Computed values

4H-SiC(0001):H (one H on every first-layer Si), O atom (in OH; bonded to H, and to Si of the surface; donating an H bond to N) of reacted N2O (split into N2 (with no bond to the surface) and OH (with H from the slab, on Si)), coverage = 1.02/nm2
functional: HSE06 ΔSCF on r2SCAN+rVV10 geometries
remark: not checked against measurements; other products may be lower
O 1s BE shift (reference: O attached to N in N2O vapor): -4.59 eV

TiN(111)/HfO2(001)/TiN(111) heterostructure with HfO2 in the monoclinic phase, O atom (bonded to 2 Hf at 2.11 to 2.36 Å and 3 Ti at 2.12 to 2.38 Å; 1.4 Å outside the electrode's outer plane) in a stack
functional: r2SCAN ΔSCF
remark: atoms' shifts narrowly missed their lab check; one small model of the interface; the shift's zero is unsure by a few tenths of an eV
ΔBE(O 1s) vs. the mean in monoclinic HfO2(001) at 3–5.5 Å from the metal: 0.17 eV

a-InGaZnO (In:Ga:Zn = 2:2:1), O atom (of a hydroxyl; neighbours Ga at 1.86 Å (which has 4 O), Ga at 1.92 Å (6 O); H at 0.996 Å; 1.0 Å from the defect) at interstitial H (charge +1; as a hydroxyl; nearest metals Ga at 2.3 Å, Ga at 2.4 Å, Ga at 2.6 Å, Zn at 2.7 Å and In at 2.7 Å)
functional: LAK ΔSCF on r2SCAN geometries
remark: a learned potential made the glass; without the cell's charged background, about 0.2 eV higher per unit of positive charge
O 1s core-level shift (CLS) from the mean O binding energy in the pristine film: 1.85 eV

pristine NiAl(110), O atom (bonded to Mo, and to Al of the surface) of intact adsorbed MoOCl4, coverage = 1.08/nm2
functional: RPBE ΔSCF on r2SCAN+rVV10 geometries
remark: not checked against measurements; may be in another magnetic state; at best metastable, as a reacted form is lower
chemical shift of the oxygen 1s binding energy relative to oxygen bonded to molybdenum in MoOCl4 vapour, corrected by adding the work function of the adsorbate-free surface: -4.52 eV

α-cristobalite SiO2(101) with 2.4 OSiMe3 and 2.4 OH per nm², O atom (in OH; bonded to H, and to C of the surface; accepting an H bond from O, donating an H bond to O) of reacted H2O2 (split into CH4O (with CH3 from the slab, with no bond to the surface) and OH (on Si)), coverage 0.61 per nm²
functional: HSE06 ΔSCF on r2SCAN+rVV10 geometries
remark: not checked against measurements; one of several forms of this termination; other products may be lower
O 1s core-electron binding energy shift (ΔCEBE) from the O with bonded neighbours H and O in H2O2 vapour: -3.32 eV

fluorinated MgO(111), with 13.1 bridging F per nm², O atom (bonded to O and 3 Mg of the surface) of adsorbed atomic O, coverage = 1.09/nm2
functional: PBEsol ΔSCF on r2SCAN+rVV10 geometries
remark: not checked against measurements; a bond of the surface opens
O 1s CLS relative to O coordinated to 2 H in an isolated H2O molecule: -1.23 eV

indium gallium oxide (amorphous, 1 In per 1 Ga), O atom (of a hydroxyl; neighbours Ga at 1.95 Å (which has 5 O), In at 2.37 Å (4 O), In at 2.39 Å (6 O); H at 0.983 Å; 0.98 Å from the defect) at interstitial H (charge -1; as a hydroxyl; nearest metals Ga at 2.5 Å, In at 2.7 Å, Ga at 2.8 Å, In at 3.1 Å and Ga at 3.3 Å)
functional: LAK ΔSCF on r2SCAN geometries
remark: a learned potential made the glass; it may ionize in a larger cell; metals trap two of the electrons, and in HSE06 such forms are almost never as stable as charge +1; includes a lasting rearrangement of the glass; without the cell's charged background, about 0.2 eV higher per unit of positive charge
O 1s core-level shift (CLS) from the mean O binding energy in the pristine film: 0.60 eV

m-ZrO2(010) with TiN(001) top and bottom electrodes and 5.5 additional O atoms per nm², O atom (bonded to 1 Ti at 1.85 Å and 2 Zr at 2.11 to 2.29 Å; 1.1 Å from the defect's centre; 2.0 Å into the monoclinic ZrO2(010) from the electrode's outer plane) at an O vacancy (2.0 Å into the monoclinic ZrO2(010) from the electrode's outer plane) in a stack
functional: LAK ΔSCF on r2SCAN geometries
remark: atoms' shifts narrowly missed their lab check; one small model of the interface; includes a wider rearrangement of the stack; atoms move off their sites; the defect has rebonded away from its first site
ΔE_B(O 1s) relative to the same atom in the defect-free system: 0.27 eV